Simulation summary

Ga2AlAs3 [P3m1], on the lattice of In2AlAs3 by PBEsol -> lowest optical-branch frequency at the BZ center (negative for an imaginary mode) 58.83 cm⁻¹